crystal & space group & case & functional & remark & result \\
\hline
gallium(III) nitride & #186 & substitutional Fe on the Ga site at the (0001) extrinsic stacking fault, q = 0 & r2SCAN & - & magnetic moment of Fe (on the site nearest the fault plane) 3.89 μB; magnetic moment of Fe (far from the fault) 3.91 μB \\
a-Al2O3/a-InGaZn4O7 stack & - & O atom (bonded to 1 H at 0.98 Å, 1 Al at 1.92 Å and 1 Zn at 2.07 Å; bonded to the added H; 0.1 Å into the amorphous InGaZn4O7 from the interface) at C on O's site with added H (charge +4; spin moment 1 μB; 1.6 Å into the amorphous InGaZn4O7 from the interface) in a stack & r2SCAN ΔSCF on HSE06 geometries & atoms' shifts narrowly missed their lab check; one small model of the interface; the mean of any spin-split line; includes a wider rearrangement of the stack; a lower structure may be missing & core-level O 1s binding-energy shift (relative to the mean line inside the amorphous InGaZn4O7 without the defect) 2.48 eV \\
CCHCHC on O-precovered Ir(111) (5.8 O/nm²) & - & in-plane cell area 1.03 nm² & rev-vdW-DF2 & - & net Bader charge on the adsorbate -0.59 e; work function change on adsorption -0.64 eV; highest harmonic wavenumber of the adsorbate 3086 cm-1 \\
Ru (0001), bare & - & reaction [C2H5O]* + Hf(NEtMe)4 → NEtMe* + [C2H5O]Hf(NEtMe)3 (Hf(NEtMe)4 = tetrakis(ethylmethylamido)hafnium) at a full inhibitor layer of ethanol (bound by EtOH → C2H5O* + ½ H2; 5.7 per nm²), 1.57 nm² supercell, gas pressure 10 Pa & transition-state theory on optB88-vdW//r2SCAN+rVV10 & not checked against measurements; an unconfirmed saddle; with estimated vibrations & log10 of the rate constant of the reaction from the adsorbed state in s⁻¹ (250 °C) -10.7 \\
amorphous In-Ga oxide (In:Ga = 3:1) & - & O atom (bonded to 2 In and 2 Ga; 2.97 Å from the defect) at an O vacancy holding two H (charge 0; as two H on metals; the missing O was bonded to 1 In and 2 Ga; nearest metals Ga at 1.8 Å, In at 2.2 Å, Ga at 2.5 Å, Ga at 2.9 Å and Ga at 3.5 Å) & HSE06 on r2SCAN geometries & such values missed their lab check; a learned potential made the glass & quadrupole coupling C_Q of ¹⁷O 4.62 MHz \\
pristine W(110) compared with an amorphous Si3N4 surface carrying 4.3 NH2 and 4.3 NH groups per nm² & - & initial uptake of Mo(CO)6 after the inhibitor bis(dimethylamino)dimethylsilane (100 Pa; a full layer wherever it stays), P_prec = 10 Pa & transition-state theory on r2SCAN+rVV10 (no better than guessing on published processes) & this method missed its lab check on sticking probabilities; first steps on ideal surfaces, not a film's selectivity; one patch of a glass that a learned potential made; the slab has a lower form; this approach missed its lab check on selectivity; uptake on W(110) is rough & log10 of the uptake rate on W(110) over that on Si3N4 (150 °C) 8.7; log10 of the uptake rate on W(110) over that on Si3N4 (250 °C) 6.7; log10 of the uptake rate on W(110) over that on Si3N4 (350 °C) 5.3 \\
reaction Ni(Me-amd)* → Ni* + Me-amd* on Al/Ni-terminated NiAl(110) precovered with 4.3 CN per nm² & - & 0.94 nm² cell, Me-amd: N,N'-dimethylacetamidinate & rev-vdW-DF2 & this method missed its lab check on clean surfaces' barriers; the surface itself rearranges; the saddle has no imaginary mode on a rigid slab; the layer rearranges into a higher form than its reference, and a lower one may exist; the search may have missed a lower arrangement of the layer & activation barrier from the adsorbed reactant 0.13 eV \\
gas-phase reaction WOF4 + H2 → W(O)HF3 + HF & - & - & ωB97M-V//PBE0-D3(BJ) & not checked against measurements & reaction enthalpy at 298 K 118.1 kJ/mol; Gibbs energy of reaction at 298 K and 1 bar 107 kJ/mol; Gibbs energy of reaction at 500 K and 1 bar 99 kJ/mol; Gibbs energy of reaction at 700 K and 1 bar 92 kJ/mol \\
clean C54-TiSi2(001) & - & surface Si atom (bonded to 4 Ti, and to 2 C and W of the adsorbate; 0.2 Å above the adsorbate-free surface's top heavy atom) beside intact adsorbed W(CO)6, areal coverage of 0.64 per square nanometer & PBEsol ΔSCF on r2SCAN+rVV10 geometries & its lab check passed, but had no case like this; the thin slab distorts; the surface is metastable, as it has a lower form; at best metastable, as a reacted form is lower & core-level Si 2p3/2 binding energy (from the Fermi level, calibrated to one measured line) 99.87 eV; core-level Si 2p3/2 binding-energy shift (relative to the substrate's own line) 0.72 eV \\
aqueous-phase peroxyacetic acid oxidation of the Ge-H bond in a GeH(SiH3)2-H cluster representing SiGe & - & etchant conc. 1 M, single-step oxidation, 3 added explicit H₂O & ωB97M-V/C-PCM//B3LYP-D4 & this method missed its lab check; probably too high, as this functional overestimates saddles with a long O-O bond & Gibbs energy of the transition state relative to the separated reactants (Ge-O forms, H-O forms, Ge-H breaks, O-O breaks and 2 H transfers, 25 °C) 142.0 kJ/mol \\
amorphous Si3N4 with 4.3 NH2 and 4.3 NH per nm² & - & bis(ethylcyclopentadienyl)ruthenium adsorbed on a full inhibitor layer of acetic acid (bound by AcOH + NH2* → C2H3O2* + NH3; 4.3 per nm²), 1.16 nm² cell, gas at 10 Pa & transition-state theory on HSE06-D3(BJ)//r2SCAN+rVV10 & not checked against measurements; one patch of a glass that a learned potential made; the slab has a lower form; with estimated vibrations & log10 of the equilibrium fractional coverage by the intact molecule, ignoring reactions (250 °C) -7.4 \\
low quartz (silicon dioxide) & - & As–B complex (AsSi–BSi), charge 0, C1 symmetry, local vibrational mode: the highest of 3, in a phonon gap & r2SCAN & the structure may be metastable in r2SCAN & share of the mode's kinetic energy (on the defect's B) 0.28; share of the mode's kinetic energy (on an O 1.73 Å from the defect's B) 0.22; share of the mode's kinetic energy (on a nearby Si, the higher in share of 2 such) 0.09; share of the mode's kinetic energy (on a nearby Si, the lower in share of 2 such) 0.08; share of the mode's kinetic energy (on an O 1.42 Å from the defect's B, the highest in share of 3 such) 0.07; share of the mode's kinetic energy (on an O 1.42 Å from the defect's B, the 2nd highest in share of 3 such) 0.06 \\
aqueous oxidation of the Si-Si bond of Si(OSiH3)2(SiH3)-SiH3 (a cluster model of silicon under its native oxide) by H2O2 & - & extra explicit H2O: 3, etchant: 1 mol/L, reaction type: multistep oxidation & ωB97M-V/C-PCM//B3LYP-D4 & this method missed its lab check; the change with temperature is unreliable & log10 of the Eyring rate per bond in s⁻¹ (80 °C, 1 mol/L of etchant) -5.7 \\
Br(ads) on Al-terminated gamma-TiAl(110) & - & - & RPBE//rev-vdW-DF2 & the same calculation in rev-vdW-DF2 missed its lab check on binding energies & harmonic free energy of adsorption at 10 Pa (200 °C) -1.76 eV; harmonic free energy of adsorption at 10 Pa (300 °C) -1.56 eV; harmonic free energy of adsorption at 10 Pa (400 °C) -1.36 eV \\
Al & Fm-3m & Mg on Al's site at the top of the slip by 1/6[11-2] on (111) & r2SCAN & not checked against measurements & segregation energy (on the site nearest the fault plane, negative if bound) -0.055 eV; change in the fault energy per 1% of sites (estimated for a dilute random solution) -2.6 mJ/m² \\
gas-phase reaction InMe3 + NH3 → InMe2(NH2) + CH4 & - & - & transition-state theory on r2SCAN-D4//PBE0-D3(BJ) & not checked against measurements; the barrier from the reactants' complex may be much higher & log10 of the rate per molecule in s⁻¹ under 100 Pa of the co-reactant (200 °C) -3.3; log10 of the rate per molecule in s⁻¹ under 100 Pa of the co-reactant (300 °C) -2.2; log10 of the rate per molecule in s⁻¹ under 100 Pa of the co-reactant (400 °C) -1.4 \\